Calculated properties

Calculations on the neutral complex [Co(HO2)(OH)(H2O)4] in water (octahedral, quartet, ligand bound by 1 O, protonated at O; ligand, in any protonation state: peroxide) with B3LYP-D4/C-PCM with 12 explicit outer waters yield an average distance from cobalt to the oxygen donor atoms of the ligand of 2.035 Å, an average Co–O distance to the hydroxo ligands of 2.050 Å, an average Co–OH₂ bond length of 2.205 Å, a number of solute–H···OH₂ hydrogen bonds to the outer waters of 8 and a count of accepted hydrogen bonds from outer-sphere water of 8. With B3LYP-D4/C-PCM with 12 explicit outer waters, we obtain for the neutral complex [Co(CO3)(H2O)4] in water (octahedral, quartet, ligand bound by 2 O; ligand, in any protonation state: carbonate) an average distance from cobalt to the oxygen donor atoms of the ligand of 2.136 Å, an average Co–OH₂ bond length of 2.139 Å, a number of solute–H···OH₂ hydrogen bonds to the outer waters of 7 and a count of accepted hydrogen bonds from outer-sphere water of 5.